r²SCAN+rVV10 gives Y6P2Te3S [C2/m] a V/N of 25.4 Å³ per atom. r²SCAN+rVV10 gives HgZnTe2 [Pmn21] a V/N of 31.2 Å³ per atom. r2SCAN meta-GGA predicts that Pd4SnGe3 [Pm] has a V/N of 17.0 Å³ per atom. r²SCAN+rVV10 predicts that RbK2BAs2 [C2/c] has a V/N of 31.6 Å³ per atom.